At the r2SCAN+rVV10 level, CoCp(CO)2 adsorbed on Ru(0001), with a quarter layer of O in hcp hollows (2×2) (adsorbed without dissociation, 0.99/nm²) shows a shortest bond from adsorbate Co to surface Ru of 2.60 Å, a shortest bond from adsorbate C to surface Ru of 2.11 Å, a shortest bond from adsorbate O to surface Ru of 2.17 Å, a maximum adsorption-induced Co–C bond length change of 0.167 Å, a maximum adsorption-induced C–O bond length change of 0.093 Å and a largest adsorption-induced change in C-C bond length of -0.015 Å.

According to harmonic transition-state theory on r2SCAN+rVV10//rev-vdW-DF2, the decomposition of surface-bound Al(CH3CH(CH2)CH3)(C5H5) into adsorbed Al(CH3CH(CH2)CH3) and cyclopentadienyl fragments on the (110) face of RhAl terminated by aluminum and rhodium (remark: the same calculation in rev-vdW-DF2 missed its lab check on barriers) has a log10(k_f/s⁻¹) at 200 °C of 9.9, a log10(k_f/s⁻¹) at 300 °C of 10.5, a log10(k_f/s⁻¹) at 400 °C of 11.0 and a log10 of the backward rate constant in site⁻¹ s⁻¹ at 300 °C and unit coverages of 9.8.

At the HSE06 ΔSCF on r2SCAN geometries level, a Ga atom (neighbours O at 1.78, 1.84, 1.87 and 1.90 Å; nearest metal In at 2.98 Å; 2.31 Å from the defect) at interstitial H (charge +1; as a hydroxyl; nearest metals Ga at 2.3 Å, Zn at 2.6 Å, Zn at 2.8 Å, Ga at 3.3 Å and In at 3.5 Å) in low-density amorphous InGaZnO4 (5.24 g/cm³) (remark: not checked against measurements; a learned potential made the glass; without the cell's charged background, about 0.2 eV higher per unit of positive charge) shows a XPS chemical shift ΔE_b of the Ga 2p level relative to its mean in the defect-free film of 0.48 eV.

According to transition-state theory on optB88-vdW//r2SCAN+rVV10, the reaction Mo(cht)(CO)3 → Mo(cht)(CO)2* + CO (Mo(cht)(CO)3 = tricarbonyl(cycloheptatriene)molybdenum) at a full inhibitor layer of (dimethylamino)trimethylsilane (bound by SiMe3(NMe2) + H* → SiC3H9* + C2H7N; 2.8 per nm²), less one molecule per cell, on amorphous SiO2 with 4.1 OH/nm² (supercell area 1.45 nm², p_gas = 10 Pa) (remark: not checked against measurements; one patch of a glass that a learned potential made; the slab has a lower form; with estimated vibrations) has a 250 °C desorption rate constant of the gaseous product, as log10(k/s⁻¹) of 12.8.

According to HSE06 hybrid DFT, interstitial sodium in Si (remark: a lower state may be missing; this method missed its lab check) has a highest stable charge q of 1 e and a minimum stable charge state of 0.00 e.

At the r2SCAN meta-GGA level, Sn-substituted 4H-SiC (P63mc, 2.78% of Si atoms replaced, dopant density 1.3×10²¹ cm⁻³) (uncharged dopants in a regular array, each on a hexagonal site next to 4 carbon atoms, r2SCAN lattice as before doping, 3m symmetry at the dopant, SOC ignored) (remark: the same calculation in HSE06 missed its lab check; another form is close in energy, and other methods may prefer it) shows a calculated dopant-induced band-gap change ΔE_g between host-derived band edges of -0.013 eV.

According to CCSD(T)//PBE0-D3(BJ), the gas-phase reaction HfPh(NMe2)3 → Hf(NMe2)3 + Ph (remark: not checked against measurements) has a bond strength as the dissociation enthalpy at T = 298 K of 383.2 kJ/mol.

At the r2SCAN meta-GGA level, H interstitial in amorphous In2O3 (q = +1, O–H group with O–In = 2.18, 2.20, 2.25 Å and H···O = 2.46 Å to the next O) (remark: a learned potential made the glass; this method's wavenumbers just missed their lab check) shows a harmonic O-H stretching frequency of 3652 1/cm, a length of the O–H bond of 0.972 Å and a Bader net charge on hydrogen of 0.59 e.

According to optB88-vdW//r2SCAN+rVV10, the reaction N-H* + CoCp(CO)2 → N-Co(CO)2* + CpH (CoCp(CO)2 = dicarbonyl(cyclopentadienyl)cobalt) on amorphous Si3N4 surface with 4.3 NH2 nm⁻² and 4.3 NH nm⁻² (in-plane cell area 1.16 nm²) (remark: not checked against measurements; its edge-sharing tetrahedra may be unusually reactive; one patch of a glass that a learned potential made; the slab has a lower form) has a ΔE_r for forming the adsorbed products from the non-interacting reactants of 0.19 eV, an energy of the separated products relative to the separated reactants of 0.74 eV and a desorption energy of the gaseous by-product of 0.55 eV.

According to LAK with a full core hole on r2SCAN geometries, an O atom (neighbours Zn at 1.95 Å (which has 4 O), Zn at 2.04 Å (4 O), In at 2.21 Å (5 O), In at 2.23 Å (6 O)) in amorphous indium-zinc oxide (1:1 In:Zn) (no defects, quench #3, broadening = 1 eV, energy calibrated to expt. ZnO peak) (remark: such values missed their lab check; a learned potential made the glass) has an oxygen K-edge XAS onset (0.25 Mb cross-section threshold) of 531.81 eV, a normalized first moment of the O K-edge XAS spectrum over 528–548 eV of 538.35 eV, an energy of the 1st of 4 peaks in the oxygen K-edge X-ray absorption spectrum of 533.6 eV, an O K-edge XAS peak position (peak 2 of 4) of 536.1 eV, a photon energy at the 3rd of 4 O K-edge absorption maxima of 537.5 eV and a location of the 4th of 4 maxima in the O K-edge absorption cross-section of 546.5 eV.

According to r2SCAN+rVV10, O3 on the fully Si–H terminated 4H-SiC(0001) surface (coverage 1.02 per nm², reacted: split into OH (with H from the surface, on Si) and O2H (with H from the surface, on Si), 1 O-O bond opened) (remark: not checked against measurements; other products may be lower) has an adsorption energy with surface reaction, referenced to the gas-phase molecule (exothermic negative) of -7.63 eV.

According to rev-vdW-DF2, C in place of one Si atom 0.6 Å below the Co/Si-terminated CoSi(100) surface (C relaxes off the site) has a Δz of C from the topmost clean-surface atoms (positive outward) of -0.13 Å, a deviation of the carbon atom from the regular lattice position of 0.88 Å, a C–Co NN distance of 1.84 Å, a C–Si NN distance of 2.04 Å, a net charge on carbon (Bader partitioning) of -0.92 e and a largest atomic displacement in the host lattice of 0.53 Å.

According to HSE06 hybrid DFT, substitutional fluorine on the oxygen site in rutile TiO2 (charge 0, spin 1/2, about Cs symmetry, nucleus: Ti with 6 O at 1.92 to 2.00 Å, 3.5 Å from the atom with the most spin) (remark: hardly checked against measurements for such a metal; much of the isotropic part may be the PAW potential's error; the orbital term is left out, and may be large) has a principal value of A(⁴⁷Ti) with the smallest magnitude of -2.94 MHz, a ⁴⁷Ti hyperfine matrix eigenvalue with the second-largest absolute value of -3.18 MHz, a principal value of A(⁴⁷Ti) with the largest magnitude of -4.63 MHz and a core spin-polarisation contribution to the ⁴⁷Ti Fermi contact term of 1.27 MHz.

According to LAK + a wind-force scattering model, the jump of one host Rh atom into a neighboring Rh vacancy in Rh (Fm-3m) (2.69 Å jump with fractional vector 0, 0.5, 0.5) (remark: the same calculation in r2SCAN missed its lab check; the calculated sign isn't robust; its sign is often wrong in transition metals) has an electron-wind parameter K = ρZ_wind for I ∥ jump vector, counted negative when the wind drives the atom along the electron flow of -24 μΩ cm.

According to ωB97M-V//ωB97X-D3(BJ), the dissociative attachment of a free electron to ZrOI2 (gas phase, products ZrOI⁻ and I) (remark: not checked against measurements; includes a large, rough spin-orbit shift; spin-contaminated) has a thermodynamic energy threshold E_thr at 0 K of 1.97 eV.

According to harmonic transition-state theory on RPBE//rev-vdW-DF2, the reaction SiCl2I2(a) → SiClI2(a) + Cl(a) on RhSi(011) in the MnP structure with Si termination (axes b < a < c) (remark: a reactant or product has no intact minimum; further bonds break past the saddle) has a log₁₀ of the surface reaction probability per collision from the gas phase at 300 °C of -9.8.

According to r2SCAN meta-GGA, an O atom (bonded to 3 Ga; 3.63 Å from the defect) at an O vacancy holding one H (charge +1; as H on metal; the missing O was bonded to 1 In, 2 Ga and 1 Zn; nearest metals Ga at 2.0 Å, Ga at 2.2 Å, Zn at 2.2 Å, In at 2.6 Å and Ga at 2.9 Å) in amorphous In-Ga-Zn-O (In:Ga:Zn = 2:3:1) (remark: not checked against measurements; a learned potential made the glass; includes a lasting rearrangement of the glass; without the cell's charged background, about 0.2 eV higher per unit of positive charge; with the core hole its sign may differ) has an initial-state O 1s core-level shift (CLS) from the mean O binding energy in the defect-free film of 1.11 eV and a change in the atom's initial-state O 1s binding energy on introducing the defect of 0.90 eV.

At the LAK on r2SCAN geometries level, an O atom (bonded to 2 In, 1 Ga and 1 Zn; 3.09 Å from the defect) at an O vacancy (charge 0; the missing O was bonded to 3 In; nearest metals In at 1.8 Å, In at 1.9 Å, In at 2.5 Å, In at 3.2 Å and Zn at 3.5 Å) in amorphous In-Ga-Zn oxide (In:Ga:Zn = 2:1:2) (remark: such values missed their lab check; a learned potential made the glass) shows a C_Q(¹⁷O) of 2.65 MHz.

At the RPBE on r2SCAN geometries level, Ge_Al at the (112) APB in cubic AlNi (Pm-3m, #221) (R = 1/2[11-1]) (remark: not checked against measurements) shows a segregation energy at the site closest to the fault plane (negative = bound) of -0.250 eV.

According to r2SCAN meta-GGA, F solute at the Σ9(114)[1-10] STGB in bcc Mo (area per solute atom of 0.84 nm²) (remark: this method missed its lab check) has a lowest segregation energy, referenced to a substitutional site in bulk Mo (negative values favour segregation) of -2.78 eV.

At the HSE06 (relaxed in HSE06) level, N_O in amorphous In-Ga-Zn-O (In:Ga:Zn = 1:1:2) (O site originally coordinated by two Ga at 1.84 and 1.88 Å and one Zn at 1.97 Å) (remark: a learned potential made the glass; not checked against measurements, and a related check on crystals missed; one site in one model; includes a lasting rearrangement of the glass) shows a (+/0) CTL below the CBM of 0.44 eV, a (+/−) CTL above the VBM of 2.04 eV and a (+/0) CTL above the VBM of 2.12 eV.

According to transition-state theory on r2SCAN+rVV10, the reaction HfCl4 → HfCl3* + Cl* (dissociative adsorption) on clean Cu2O(111) (in-plane supercell area 1.24 nm²) (remark: this method missed its lab check on barriers; the reference surface relaxed to a lower form) has a log10 of the rate constant in s⁻¹ from the adsorbed state at 100 °C of 9.4, a log10 of the rate constant in s⁻¹ from the adsorbed state at 200 °C of 10.3, a log10 of the rate constant in s⁻¹ from the adsorbed state at 300 °C of 10.8 and a log10 of the rate constant in s⁻¹ from the adsorbed state at 400 °C of 11.2.

At the PBEsol + defect scattering theory level, substitutional chlorine on the silicon site in orthorhombic TiSi2 (Fddd, #70) (a < b < c) (remark: not checked against measurements) shows an average residual resistivity per at.% over crystal directions, dilute limit of 9.30 μΩ cm per at.%.

At the r2SCAN-D4//ωB97X-D3(BJ) level, the gas-phase dissociative electron attachment e⁻ + ZrCl3(StBu) → ZrCl3⁻ + StBu (remark: not checked against measurements; a ground state's spin is unsure) shows a thermodynamic energy threshold E_thr at 0 K of 2.33 eV.

At the ωB97X-D3(BJ) level, gaseous CoBr2⁺ (quintet, cation of: cobalt dibromide) (remark: a ground state's spin is unsure) shows a zero-point energy E_ZP of 0.043 eV.

According to rev-vdW-DF2, the band of the antisymmetric W-F stretch of F bonded to W (one mode per cell) at the reacting site after the step O-H* + WF6 → O-WF5* + HF on hydroxylated monoclinic HfO2(-111), with 2.3 terminal OH and 2.3 bridging OH per nm² (1.3 nm² cell) (remark: not checked against measurements; the product may have lower forms) has an infrared intensity per cell for polarization perpendicular to the surface of 0.2 km/mol.

According to r2SCAN-D4//PBE0-D3(BJ), the gas-phase reaction SiEtCl3 → SiHCl3 + C2H4 (remark: not checked against measurements) has a single-step enthalpy barrier at 298 K of 335.8 kJ/mol.

According to detailed balance with unit sticking on optB88-vdW//rev-vdW-DF2, C2H6 adsorbed on the N termination of epsilon-TaN(10-11) (remark: the same calculation in rev-vdW-DF2 missed its lab check on binding energies) has a log10(k_d/s⁻¹) for desorption at 200 °C of 9.2, a log10(k_d/s⁻¹) for desorption at 300 °C of 10.2 and a log10(k_d/s⁻¹) for desorption at 400 °C of 10.8.

At the B2GP-PLYP-D3(BJ)//ωB97X-D3(BJ) level, the reaction GeHBr3(g) + e⁻ → GeHBr2(g) + Br⁻(g) (remark: not checked against measurements) shows a thermodynamic energy threshold E_thr at 0 K of 0.05 eV.

At the optB88-vdW//r2SCAN+rVV10 level, the reaction O-H* + HfCp(NMe2)3 → O-Hf(C5H5)(NMe2)2* + HNMe2 (HfCp(NMe2)3 = (cyclopentadienyl)tris(dimethylamido)hafnium) on a-Si2N2O with NH2, OH and NH surface densities of 1.7, 3.4 and 3.4 nm⁻² (in-plane cell area 1.18 nm²) (remark: r2SCAN+rVV10 missed its lab check on barriers; its edge-sharing tetrahedra may be unusually reactive; one patch of a glass that a learned potential made; the slab has a lower form) shows an activation barrier from the adsorbed state of 0.08 eV and a saddle-point energy relative to the isolated reactants of -1.06 eV.

At the HSE06 + Boltzmann transport with a constant mean free path level, Pt3Ge (I4/mcm) (r2SCAN structure) (remark: the same calculation in r2SCAN missed its lab check; the lattice has imaginary phonons at 295 K in one or more functionals) shows an apparent carrier concentration from the magnitude of the mean Hall coefficient at 295 K of 0.705 ×10²² cm⁻³ and a μ_H(295 K) per nm of mean free path of 1.19 cm2/V·s.

At the RPBE-D3//r2SCAN+rVV10 level, SiH2(NEt2)2 adsorbed on bare Si0.5Ge0.5(100), with buckled dimers (p(2×2)) (coverage 0.41 per nm², intact) (remark: the same calculation in r2SCAN+rVV10 missed its lab check; one random arrangement of the alloy) shows an adsorption energy (negative if bound) of -1.28 eV.